Calculated properties

r2SCAN meta-GGA predicts that hexagonal Sn4Sc3Si (P-6) has a theoretical density of 5.789 g cm⁻³, an average nearest-neighbor distance ⟨d_NN⟩ of 2.813 Å, a lattice parameter a of 7.328 Å, a cell parameter along the c axis of 3.934 Å, a mean Si–neighbor distance (2 nearest neighbors) of 2.742 Å and a mean Sn–neighbor distance (2 nearest neighbors) of 2.840 Å.
r2SCAN meta-GGA gives Si3Ge4 (C2/m) a theoretical density of 4.134 g cm⁻³, an average nearest-neighbor distance ⟨d_NN⟩ of 2.391 Å, a lattice parameter a of 13.04 Å, a cell length b of 3.934 Å, a cell parameter along the c axis of 11.79 Å and a β angle of the conventional unit cell of 95.78 °.